Computed values

Calculations on CrN₁₆Ti₇Zn₈ (P1, triclinic) with r2SCANh yield a formation energy from the elements of -1.00 eV per atom.
With r2SCAN+rVV10, we obtain for BeO (Pm3̄n, cubic) a formation energy from the elements of -2.89 eV per atom. In the lab, BeO (P63mc) shows a formation enthalpy of -610.9 kJ/mol, or -3.166 eV/atom (298 K).
Calculations on Ga2AlAsSe3 (P1) with DFT-r2SCAN yield a formation energy from the elements of -0.69 eV per atom.
With r2SCAN+U, we obtain for Y16TiMo15O48 (P-1) a formation energy from the elements of -3.00 eV per atom.